Calculated properties

- bare (110) face of molybdenum, reaction Ru(cymene)(chd) → Ru(cymene)* + chd* (Ru(cymene)(chd) = (1,3-cyclohexadiene)(p-cymene)ruthenium), 1.12 nm² surface unit cell: RPBE//r2SCAN+rVV10 (remark: r2SCAN+rVV10 missed its lab check on barriers; a higher saddle may lie on the way; crowded by its periodic images) TS energy relative to separated reactants 0.83 eV
- bare (0001) face of ruthenium, reaction [C4H11O3Si]H* + Ru(EtCp)2 → [C4H11O3Si]Ru(EtCp)* + EtCpH (Ru(EtCp)2 = bis(ethylcyclopentadienyl)ruthenium) at a full inhibitor layer of butyltrihydroxysilane (bound by Si(nBu)(OH)3 → SiC4H11O3* + ½ H2; 5.1 per nm²), 1.57 nm² surface unit cell: optB88-vdW//r2SCAN+rVV10 (remark: not checked against measurements; from a constrained structure, not a true saddle) TS energy relative to separated reactants 4.29 eV, activation energy from the adsorbed state 5.16 eV
- a-SiO2 (4.1 OH/nm²), reaction O-H* + Cu(hfac)2 → O-Cu(hfac)* + Hhfac (Cu(hfac)2 = bis(hexafluoroacetylacetonato)copper) at a full inhibitor layer of (dimethylamino)trimethylsilane (bound by SiMe3(NMe2) + H* → SiC3H9* + C2H7N; 2.8 per nm²), 1.45 nm² surface unit cell: r2SCAN+rVV10 (remark: not checked against measurements; one patch of a glass that a learned potential made; the slab has a lower form) TS energy relative to separated reactants 1.30 eV, ΔE_TS, inhibited minus uninhibited surface, each at its best site 1.74 eV, reaction energy with the products still adsorbed, referenced to the separated reactants 1.14 eV, ΔE_rxn (separated reactants → separated products) 0.64 eV
- amorphous HfO2 with 6.7 OH per nm², reaction GaCl3 → GaCl2* + Cl* at a full inhibitor layer of (dimethylamino)trimethylsilane (bound by SiMe3(NMe2) + H* → SiC3H9* + C2H7N; 2.5 per nm²), less one molecule per cell,, 1.19 nm² cell: optB88-vdW//r2SCAN+rVV10 (remark: not checked against measurements; from a constrained structure, not a true saddle; one patch of a glass that a learned potential made) TS energy relative to separated reactants -1.73 eV, ΔE_TS, inhibited minus uninhibited surface, each at its best site -0.20 eV
- bare (111) face of copper, reaction [C4H9S]* + TiI4 → I* + [C4H9S]TiI3 at a full inhibitor layer of butanethiol (bound by BuSH → C4H9S* + ½ H2; 6.1 per nm²), less one molecule per cell,, 1.48 nm² surface unit cell: rev-vdW-DF2//r2SCAN+rVV10 (remark: not checked against measurements; from a constrained structure, not a true saddle; the top may be a constrained point on the way into the layer) TS energy relative to separated reactants 1.21 eV
- bare W(110), reaction Y(MeCp)3 → C18H20Y* + H* (by C-H scission; Y(MeCp)3 = tris(methylcyclopentadienyl)yttrium) at a full inhibitor layer of aniline (bound by aniline → C6H6N* + ½ H2; 2.7 per nm²), 1.48 nm² cell: optB88-vdW//r2SCAN+rVV10 (remark: not checked against measurements; the inhibitors move aside, over an unknown barrier) TS energy relative to separated reactants 0.03 eV, activation energy from the adsorbed state 1.26 eV, ΔE_TS, inhibited minus uninhibited surface, each at its best site 3.00 eV, reaction energy with the products still adsorbed, referenced to the separated reactants -0.62 eV
- pristine NiAl(110), reaction MoCl5 → MoCl4* + Cl* at a full inhibitor layer of butanethiol (bound by BuSH → C4H9S* + ½ H2; 6.5 per nm²), 0.92 nm² surface unit cell: optB88-vdW//r2SCAN+rVV10 (remark: not checked against measurements; a higher saddle may lie on the way; a surface atom is drawn up, over an unknown barrier; an unconfirmed saddle; the inhibitors move aside, over an unknown barrier) TS energy relative to separated reactants 0.34 eV
- β-Si3N4(0001) with 6.0 Si-H and 6.0 NH per nm², reaction MoF6 → MoF5* + F* (opening one of the surface's Si-N bonds), 1.50 nm² cell: r2SCAN+rVV10 (remark: this method missed its lab check on barriers; the path was followed in a higher electronic state) TS energy relative to separated reactants 1.37 eV
- pristine TiN(100), reaction [C4H9S]* + AlHMe2 → Me* + [C4H9S]AlHMe (AlHMe2 = hydridodimethylaluminium) at a full inhibitor layer of butanethiol (bound by BuSH → C4H9S* + ½ H2; 5.6 per nm²), less one molecule per cell,, 1.78 nm² surface unit cell: rev-vdW-DF2//r2SCAN+rVV10 (remark: not checked against measurements; from a constrained structure, not a true saddle; other bonds change too; the products lie above the transition state; the reference layer relaxed to a lower form; the top may be a constrained point on the way into the layer) TS energy relative to separated reactants 0.38 eV
- hydroxylated w-ZnO(0001) with 5.6 bridging OH nm⁻², reaction O-H* + Hf(NMe2)4 → O-Hf(NMe2)3* + HNMe2 (Hf(NMe2)4 = tetrakis(dimethylamido)hafnium) at a full inhibitor layer of aniline (bound by aniline + OH* → C6H6N* + H2O; 4.9 per nm²), 1.44 nm² surface unit cell: HSE06-D3(BJ)//r2SCAN+rVV10 (remark: not checked against measurements; from a constrained structure, not a true saddle; its electronic state is in doubt; the polar slab has an unscreened field) TS energy relative to separated reactants 6.45 eV, activation energy from the adsorbed state 7.16 eV, ΔE_TS, inhibited minus uninhibited surface, each at its best site 9.52 eV
- hydroxylated hexagonal La2O3(0001) slab with a surface OH concentration of 10.0 nm⁻², reaction Ru(tmm)(CO)3 → Ru(tmm)(CO)2* + CO (Ru(tmm)(CO)3 = tricarbonyl(trimethylenemethane)ruthenium) at a full inhibitor layer of butanethiol (bound by BuSH + OH* → C4H9S* + H2O; 5.8 per nm²), 1.20 nm² surface unit cell: rev-vdW-DF2//r2SCAN+rVV10 (remark: not checked against measurements; from a constrained structure, not a true saddle; the slab has a lower form; the surface has many forms, and lower ones may exist) TS energy relative to separated reactants 8.15 eV, activation energy from the adsorbed state 8.42 eV, ΔE_TS, inhibited minus uninhibited surface, each at its best site 7.14 eV
- a-WO3 surface (4.1 OH nm⁻²) representing the native oxide of tungsten, reaction O-H* + MoCl5 → O-MoCl4* + HCl at a full inhibitor layer of ethanol (bound by EtOH + OH* → C2H5O* + H2O; 3.4 per nm²), 1.46 nm² surface unit cell: rev-vdW-DF2//r2SCAN+rVV10 (remark: not checked against measurements; a surface atom is drawn up, over an unknown barrier; from a constrained structure, not a true saddle; one patch of a glass that a learned potential made; the products lie above the transition state) TS energy relative to separated reactants -0.49 eV, ΔE_TS, inhibited minus uninhibited surface, each at its best site -0.39 eV
- hydroxylated monoclinic ZrO2 (-111) surface with a bridging OH density of 4.5 nm⁻², reaction MoO2(acac)2 → MoO2(acac)* + acac* (MoO2(acac)2 = bis(acetylacetonato)dioxomolybdenum), 1.33 nm² surface unit cell: ωB97M-V//r2SCAN+rVV10 (remark: r2SCAN+rVV10 missed its lab check on barriers; a lower path may exist; the saddle may be that of another motion) TS energy relative to separated reactants -1.11 eV
- disordered RuO2 layer on Ru(0001), with 3.8 OH per nm² (a model of ruthenium's native oxide), reaction O-H* + Hf(NEtMe)4 → O-Hf(NEtMe)3* + HNEtMe (Hf(NEtMe)4 = tetrakis(ethylmethylamido)hafnium), 1.57 nm² cell: optB88-vdW//r2SCAN+rVV10 (remark: r2SCAN+rVV10 missed its lab check on barriers; a lower path may exist; a structure isn't fully relaxed; its electronic state is in doubt; one patch of a glass that a learned potential made) TS energy relative to separated reactants -2.62 eV
- Si(100)-2×1:Cl, with a single Cl on every dimer atom, reaction Cl* + HfCp(NMe2)3 → NMe2* + Hf(C5H5)Cl(NMe2)2 (HfCp(NMe2)3 = (cyclopentadienyl)tris(dimethylamido)hafnium), 1.18 nm² surface unit cell: HSE06-D3(BJ)//r2SCAN+rVV10 (remark: r2SCAN+rVV10 missed its lab check on barriers; a lower path may exist) TS energy relative to separated reactants 0.67 eV
- OH-covered wurtzite CoO(0001) (5.7 bridging OH/nm²) as a model for the native oxide on Co, reaction Ru(tmm)(CO)3 → C7H5O3Ru* + H* (by C-H scission, and then H2O leaves to the gas; Ru(tmm)(CO)3 = tricarbonyl(trimethylenemethane)ruthenium) at a full inhibitor layer of butanethiol (bound by BuSH + OH* → C4H9S* + H2O; 5.7 per nm²), less one molecule per cell,, 1.40 nm² surface unit cell: rev-vdW-DF2//r2SCAN+rVV10 (remark: not checked against measurements; from a constrained structure, not a true saddle; the highest top is that of the by-product's leaving; the true top may be higher; this method nearly closes the oxide's gap) TS energy relative to separated reactants 3.01 eV, activation energy from the adsorbed state 3.42 eV, energy of an earlier top, at which the bonds change (relative to the separated reactants) 2.24 eV
- amorphous Al2O3 bearing 7.2 fluorine atoms per square nanometer, reaction F* + MoCl5 → Cl* + MoFCl4, 1.11 nm² surface unit cell: optB88-vdW//r2SCAN+rVV10 (remark: r2SCAN+rVV10 missed its lab check on barriers; one patch of a glass that a learned potential made; other bonds change too; the slab has a lower form) TS energy relative to separated reactants -1.28 eV